formula & symmetry & method & refractive index along c* at a wavelength of 589 nm & index of refraction for b-polarized light (589 nm) & index of refraction along a at a wavelength of 589 nm \\
\hline
C$_{13}$H$_{13}$OP & Pc, No. 7 & r²SCAN+rVV10 shifted to the HSE06 gap & 1.64 & 1.86 & 1.98 \\